Calculated properties

According to DFT-HSE06, Mg2Mn2TeSe3 (space group Fmm2) (remark: not the ground state; doubtful: it includes the strain energy of another functional's geometry) has an energy of mixing from MgMnTe2 and MgMnSe2 in the P-4m2 structure of 10.31 meV/atom.